van der Waals bilayer of WSSe in AbA BcB registry with the S sides of its two S-W-Se layers facing each other, at +4% biaxial strain, sites lettered from the bottom, anions in capitals by rev-vdW-DF2 with spin-orbit coupling (remark: not checked against measurements) → splitting of the top two valence bands at K 89 meV, mean electrostatic potential at the upper layer's atoms minus the lower's -83.5 mV